With HSE06, we obtain for a silicon vacancy neighboring vanadium replacing silicon in 4H-SiC (P6₃mc) (4H polytype, charge -1, spin 1, on the hexagonal site of Si and the quasi-cubic site of Si, about Cs symmetry, nucleus: C with 1 V at 1.77 Å and 2 Si at 1.84 Å, 3.41 Å from the atom with the most spin) an A_iso(¹³C) of 6.17 MHz, an anisotropic ¹³C HFC A_aniso (A∥ = A_iso + 2A_aniso) of 3.96 MHz, a local spin population from Voronoi analysis of 0.087 electrons, a s-orbital spin population in the atom's PAW sphere of 0.003 electrons and a p contribution to the site's PAW-sphere spin magnetisation of 0.046 electrons.

With DD-PBE0 on HSE06 geometries, we obtain for tin at a substitutional site neighboring beryllium at a substitutional site in cubic diamond (C) (charge +1, spin 1/2, about Cs symmetry, nucleus: C with 3 C at 1.52 to 1.56 Å, 1 Be at 1.70 Å and 1 Sn at 2.25 Å, 3.11 Å from the atom with the most spin, mean of 2 alike) an A_iso(¹³C) of 21.0 MHz, an anisotropic ¹³C HFC A_aniso (A∥ = A_iso + 2A_aniso) of 9.65 MHz and a local spin population from Voronoi analysis of 0.074 electrons.